First-principles data

[r2SCAN+rVV10] melt-quenched amorphous 77.7SiO2-16BaO-6.4La2O3 (mol%) (remark: a learned potential made the glass): mass density (ρ) = 3.469 g/cm3, modulus of elasticity in tension = 61.6 GPa, average cation coordination number = 4.83, mean nearest-neighbour bond distance = 2.042 angstrom, formation energy per atom = -3.14 eV atom⁻¹
[r2SCAN+rVV10] amorphous Si53Al34Y13 oxide (remark: a learned potential made the glass): mass density (ρ) = 2.887 g/cm3, modulus of elasticity in tension = 85.0 GPa, average cation coordination number = 4.41, mean nearest-neighbour bond distance = 1.809 angstrom, formation energy per atom = -3.15 eV atom⁻¹
[r2SCAN+rVV10] melt-quenched amorphous Sb45As5Se50 (remark: a learned potential made the glass): mass density (ρ) = 5.367 g/cm3, modulus of elasticity in tension = 21.6 GPa, average coordination number = 2.63, mean nearest-neighbour bond distance = 2.678 angstrom, formation energy per atom = -0.131 eV atom⁻¹
[r2SCAN+rVV10] melt-quenched amorphous Si0.46Y0.25Al0.23B0.06O1.053N0.451 (remark: a learned potential made the glass): mass density (ρ) = 3.513 g/cm3, modulus of elasticity in tension = 116 GPa, average cation coordination number = 4.61, mean nearest-neighbour bond distance = 1.939 angstrom, formation energy per atom = -2.63 eV atom⁻¹